Simulation summary

When a 3C-SiC crystal (F-43m) with 3.0×10²¹ aluminum atoms per cubic centimeter incorporated on 6.25% of its carbon sites (neutral dopants in a periodic supercell, undoped r2SCAN lattice parameters, without SOC) is calculated with LAK on r2SCAN geometries (remark: not checked against measurements; its carriers are neither clearly free nor bound), the magnetic moment per dopant is 0.95 μB, the magnetic moment on Al is 0.14 μB and the magnetic moment on Al's neighbors is 0.18 μB. When 2H-phase MoS2 (P63/mmc) with 6.25% substitution of Br for S (dopant density 2.3×10²¹ cm⁻³) (layered bulk, neutral dopants in a periodic supercell, undoped r2SCAN+rVV10 lattice parameters, without SOC) is calculated with TASK on r2SCAN+rVV10 geometries (remark: not checked against measurements; its carriers are neither clearly free nor bound), the magnetic moment per dopant is 0.60 μB, the magnetic moment on Br is 0.04 μB and the magnetic moment on Br's neighbors is 0.65 μB.